Computed values

crystal; system; theory; remark; result
a-Al2O3 (7.2 F/nm²); "surface O atom (bonded to 2 Al; 1.9 Å below the adsorbate-free surface's top heavy atom) beside intact adsorbed InMe3, θ = 0.90 nm⁻²"; r2SCAN ΔSCF on r2SCAN+rVV10 geometries; "its lab check passed, but had no case like this; one small patch, and a learned potential made the glass; the surface is metastable, as it has a lower form; at best metastable, as a reacted form is lower; a bond of the surface opens"; "O 1s core ionization energy (relative to the vacuum level of the surface with no adsorbate, calibrated using one experimental peak) 536.19 eV; O 1s CLS relative to the substrate component -1.53 eV; initial-state contribution to the O 1s core-level shift relative to the substrate peak -1.76 eV; ΔBE_final(O 1s) vs. substrate peak 0.23 eV"
α-cristobalite SiO2(101) slab with single (Q3) silanols at a coverage of 4.9 nm⁻²; "surface O atom (bonded to Si, and to Hf of the adsorbate; 0.4 Å below the adsorbate-free surface's top heavy atom) beside the adsorbed product of the step O-H* + Hf(OiPr)4 → O-Hf(OiPr)3* + iPrOH, θ = 0.61 nm⁻²"; r2SCAN ΔSCF on r2SCAN+rVV10 geometries; "its lab check passed, but had no case like this; the product may have lower forms"; "O 1s core ionization energy (relative to the vacuum level of the surface with no adsorbate, calibrated using one experimental peak) 536.79 eV; O 1s CLS relative to the substrate component -1.18 eV; initial-state contribution to the O 1s core-level shift relative to the substrate peak -0.56 eV; ΔBE_final(O 1s) vs. substrate peak -0.62 eV"
clean Mo(110) surface; "O atom (in C5H13O2Si; bonded to C and Si) of reacted Si(nPr)(OMe)3 (split into C5H13O2Si (on Mo) and CH3O (on Mo)), θ = 0.65 nm⁻²"; RPBE ΔSCF on r2SCAN+rVV10 geometries; "its lab check passed, but had no case like this; other products may be lower"; O 1s XPS peak position on a Fermi-referenced binding-energy scale calibrated with one measured line 532.26 eV
β-Si3N4(0001) surface with 6.0 NH2 and 6.0 NH groups per nm²; "O atom (in C2F3O2, which has no bond to the surface; bonded to C; accepting an H bond from N; one of 2 alike) of reacted CF3COOH (split into C2F3O2 (with no bond to the surface) and H (on N)), θ = 0.67 nm⁻²"; HSE06 ΔSCF on r2SCAN+rVV10 geometries; "its lab check passed, but had no case like this; other products may be lower"; O 1s core ionization energy (relative to the vacuum level of the surface with no adsorbate, calibrated using one experimental peak) 535.14 eV